| formula | symmetry | system | theory | remark | result |
|---|---|---|---|---|---|
| hexagonal SiC | P6₃mc, #186 | germanium occupying the silicon site at a triple Shockley fault with (5,3) stacking on the (0001) plane, 4H polytype, Zhdanov symbol read towards the Si-terminated face, charge state q = 0 | r²SCAN (VASP) | not checked against measurements | segregation energy E_seg from a hexagonal site in the bulk to the site nearest the stacking-fault plane (negative values indicate attraction) 0.021 eV; segregation energy at the most stable site near the fault (relative to the bulk hexagonal site, negative if bound) 0.000 eV |
| cubic titanium nitride (TiN) | Fm3̄m, #225 | Si substituting for N at the unstable stacking fault for 1/2[11̄0] slip on (110) | PBEsol on r²SCAN geometries | not checked against measurements | segregation energy at the site closest to the fault plane (negative = bound) -1.136 eV |